- pristine m-WO3(001), ordered monolayer of the carboxylic acid C8H8O2 (R-COOH → RCOO* + H*, R = benzyl, H* on a surface anion), grafting density 1.84 molecules/nm², 1 per simulation cell: optB88-vdW on rev-vdW-DF2 geometries (remark: this kind of calculation missed its lab check; such changes were mostly too negative; protons moved, so the layer isn't quite the equation's product) change in work function on coating (the step in the vacuum level, with no band bending) -1.28 eV
- amorphous mixed oxide of indium, gallium and zinc in the atomic proportions 4:2:3, In atom (bonded to 6 O; 3.76 Å from the defect) at an O vacancy holding one H (charge -1; as H on metal; the missing O was bonded to 2 In and 1 Ga; nearest metals In at 1.8 Å, In at 1.8 Å, Ga at 2.1 Å, In at 3.1 Å and Ga at 3.2 Å): HSE06 on r2SCAN geometries (remark: such values missed their lab check, which had only other elements; a learned potential made the glass; it may ionize in a larger cell; metals trap two of the electrons, and in HSE06 such forms are almost never as stable as charge +1) quadrupole coupling C_Q of ¹¹⁵In -132 MHz
- NF3/freestanding 1L-MoS2 with V_S in the top S plane at a concentration of 1 per 16 sites of that plane, 0.72 intact molecules per nm²: ωB97M-V//r2SCAN+rVV10 (remark: not checked against measurements; at best metastable, as a reacted form is lower in r2SCAN+rVV10) adsorption energy (negative if bound) -0.25 eV
- amorphous indium-zinc oxide (2:1 In:Zn), Zn atom (bonded to 4 O; 2.62 Å from the defect) at interstitial H (charge +1; as a hydroxyl; nearest metals Zn at 2.4 Å, Zn at 2.5 Å, In at 2.6 Å, Zn at 2.6 Å and Zn at 3.0 Å): r2SCAN (remark: such values missed their lab check; a learned potential made the glass) quadrupole coupling C_Q of ⁶⁷Zn 25.3 MHz, field-gradient asymmetry η 0.34